| Crystal | Symmetry | System | Theory | Energy change on substituting a proton for a hole [eV] |
|---|---|---|---|---|
| Ga1 Li1 O13 Sn2 Ta2 Zr1 | C2221 | H interstitial | derived from the study of a defect (r2SCAN, against HSE06's band edges), and from the study of self-trapping (r2SCAN, with the carrier's self-interaction removed) | -1.87 |